Ba₄Te₃ (R3̄m) / r2SCAN+rVV10 / layer exfoliation energy: 48.0 meV/Å^2 / layer exfoliation energy (ΔE_exf): 143 meV per atom / monolayer DOS at EF: 0.65 per eV per atom / work function of the layer: 3.16 eV / monolayer thickness between outermost atomic centers: 12.32 Å